HSE06 hybrid DFT run on MgAl2O4 spinel, Zr-for-Mg substitution finished: Zr–O nearest-neighbour bond length for charge +2 = 1.94 Å, displacement of Zr from the lattice site in charge state +2 = 0.00 Å, Zr–O nearest-neighbour bond length for charge +1 = 2.02 Å, displacement of Zr from the lattice site in charge state +1 = 0.04 Å, Zr–O nearest-neighbour bond length for charge 0 = 2.05 Å, displacement of Zr from the lattice site in charge state 0 = 0.16 Å